Calculated properties

| formula | symmetry | case | method | result |
|---|---|---|---|---|
| Mo2RuCu | P4mm | - | MACE-MPA-0 (machine-learned potential) | volume per atom 14.3 Å^3/atom |
| Ni2AgSn | - | (100) slab, t_film ≈ 9 Å, surface ∥ parent {0001}_hex, Bi replacing the outermost Sn | HSE12 | calculated energy gap 0.00 eV |